Calculated properties

PBE predicts that Ti2NbVO8 (Pmmm, orthorhombic) has an electronic density of states near the Fermi level (within about 0.4 eV) of 0.417 states/eV per atom, a spin polarization near EF of 60.05 % and a largest local spin magnetic moment μ_spin of 1.346 μB.
rev-vdW-DF2 gives CoNi3Si8 (Cmmm, orthorhombic) an electronic density of states near the Fermi level (within about 0.4 eV) of 0.200 states/eV per atom.
PBE+D3 gives In6N5P (P3m1, trigonal) (remark: doubtful) an electronic density of states near the Fermi level (within about 0.4 eV) of 0.063 states/eV per atom.
r2SCAN gives InB5As6 (Amm2, orthorhombic) (under 6 GPa pressure) an electronic density of states near the Fermi level (within about 0.4 eV) of 0.121 states/eV per atom.
PBEsol gives ZrTaNbN3 (Amm2, orthorhombic) (ε_[100] = +0.75%, uniaxial) an electronic density of states near the Fermi level (within about 0.4 eV) of 0.323 states/eV per atom, a strain energy per atom of 0.918 meV per atom and a uniaxial stress (+ tensile, − compressive) of 4.006 GPa.
PBE predicts that Au3Al2GaS6 (Cm, monoclinic) (remark: doubtful) has an electronic density of states near the Fermi level (within about 0.4 eV) of 0.293 states/eV per atom.
rev-vdW-DF2 predicts that W2MoHfS8 (P3m1, trigonal) has an electronic density of states near the Fermi level (within about 0.4 eV) of 0.103 states/eV per atom.
r2SCAN predicts that Ti2TaVO8 (Cmm2, orthorhombic) has an electronic density of states near the Fermi level (within about 0.4 eV) of 0.291 states/eV per atom, a spin polarization near EF of 91.23 % and a largest local spin magnetic moment μ_spin of 1.652 μB.
r2SCAN gives Co2Ni3Si10 (I4/mmm, tetragonal) (ε_biax = -2.25% in the (001) plane) an electronic density of states near the Fermi level (within about 0.4 eV) of 0.146 states/eV per atom.
PBEsol gives ZrTaNb4N6 (C2/m, monoclinic) (under 2.5 GPa pressure) an electronic density of states near the Fermi level (within about 0.4 eV) of 0.322 states/eV per atom.
PBE gives Ti2C (Fd-3m) (+1.6% biaxial strain in the (110) plane) an electronic density of states near the Fermi level (within about 0.4 eV) of 0.532 states/eV per atom.
r2SCAN predicts that Pt2NiCuAl12 (P3m1, trigonal) (under 20 GPa pressure) has an electronic density of states near the Fermi level (within about 0.4 eV) of 0.248 states/eV per atom.